DFT results

- MgCdZnO3 in C2/m, neutral Cd antisite on the Zn site (CdZn), vs. pure elements, 36 atoms/cell: vdW-DF3-opt1 (remark: doubtful: it includes the strain energy of another functional's geometry) E_form 1.1 eV